First-principles data

## amorphous HfO₂/amorphous InGaZn₄O₇ heterostructure, Zn atom (bonded to 4 O at 1.86 to 2.18 Å; 2.7 Å from the defect's centre; 2.6 Å into the amorphous InGaZn4O7 from the interface) at an O vacancy (charge +2; 2.7 Å into the amorphous InGaZn4O7 from the interface) in a stack
PBEsol ΔSCF on HSE06 geometries results
remark: atoms' shifts narrowly missed their lab check; one small model of the interface; includes a wider rearrangement of the stack
core-level Zn 2p binding-energy shift (relative to the mean line inside the amorphous InGaZn4O7 without the defect): 0.34 eV
initial-state part of the Zn 2p shift (relative to the mean line inside the amorphous InGaZn4O7 without the defect): 0.49 eV
final-state (screening) part of the Zn 2p shift (relative to the mean line inside the amorphous InGaZn4O7 without the defect): -0.15 eV

## amorphous mixed oxide of indium, gallium and zinc in the atomic proportions 1:3:6, Zn atom (with a share of the trapped electrons; neighbours O at 1.90, 1.99 and 2.07 Å; nearest metal Ga at 2.38 Å; 4.61 Å from the defect) at an O vacancy holding one H (charge -1; as H on metal; the missing O was bonded to 2 Ga and 1 Zn; nearest metals Ga at 1.7 Å, Zn at 1.9 Å, Ga at 2.5 Å, Zn at 3.2 Å and Ga at 3.3 Å)
r2SCAN ΔSCF results
remark: not checked against measurements; a learned potential made the glass; it may ionize in a larger cell; metals trap two of the electrons, and in HSE06 such forms are almost never as stable as charge +1; without the cell's charged background, about 0.2 eV higher per unit of positive charge
core-level Zn 2p binding-energy shift (relative to its element's mean in the defect-free film): -0.63 eV